{"formula": "Hf3Cu", "sg": "P4/mmm", "xc": "DFT-PBEsol", "formation energy [eV/atom]": -0.09}
{"formula": "La3Y2ScO9", "sg": "P3m1", "xc": "hybrid DFT (HSE06)", "volume [Å³/atom]": 14.5}
{"formula": "Al7PAs4Sb2", "sg": "R3m", "xc": "BEEF-vdW", "lowest optical phonon at the zone centre (negative if imaginary) [cm⁻¹]": 36.24}
{"formula": "LiYO2", "sg": "P4/nmm", "xc": "DD-PBE0", "theoretical smallest direct gap [eV]": 3.683}